Computed values

We ran HSE06 on an N vacancy in a stack of monoclinic HfO2(010) between TiN(001) electrodes with 7.5 more O per nm² (4.4 Å inside the electrode from interface 1, at a site bonded to 6 Ti, 9.4×10¹³ per cm²) (remark: one site in one model; only its sign was checked against measurements) and found that its change in the barrier to electrons at the gate electrode (positive when the effective work function goes up) is -0.02 eV.

When an interstitial F atom in a stack of amorphous HfO2 between two W(110) electrodes, with 6.2 excess O atoms per nm² (2.2 Å from the electrode's outer plane at interface 1, 8.8×10¹³ per cm²) is calculated with PBEsol (remark: one site in one model; only its sign was checked against measurements), the change in the barrier to electrons at the gate electrode (positive when the effective work function goes up) is 0.01 eV.